When an O atom (bonded to 3 In and 1 Ga; 3.15 Å from the defect) at an O vacancy holding two H (charge +2; as one H on metal and a hydroxyl; the missing O was bonded to 2 In and 1 Zn; nearest metals In at 2.1 Å, In at 2.1 Å, Zn at 2.6 Å, Zn at 3.6 Å and Zn at 3.6 Å) in InGaZnO4 in a low-density amorphous state at 5.53 g/cm³ is calculated with LAK on r2SCAN geometries (remark: such values missed their lab check; a learned potential made the glass), the ¹⁷O quadrupolar coupling constant C_Q is -2.49 MHz.